transition-state theory on r2SCAN+rVV10 (no better than guessing on published processes) predicts that the initial uptake of MoCl5 with no inhibitor on bare Mo(110) versus amorphous Ta2O5 with 4.7 OH per nm² (precursor at 10 Pa) (remark: this method missed its lab check on sticking probabilities; first steps on ideal surfaces, not a film's selectivity; one patch of a glass that a learned potential made; the slab has a lower form; this approach missed its lab check on selectivity; uptake on Mo(110) may be too high; uptake on Ta2O5 may be too high) has a log10 of the Mo(110)/Ta2O5 uptake rate ratio at 250 °C of 0.0, a log10 of the Mo(110)/Ta2O5 uptake rate ratio at 400 °C of 0.0 and a log10 of the Mo(110)/Ta2O5 uptake rate ratio at 550 °C of 0.0.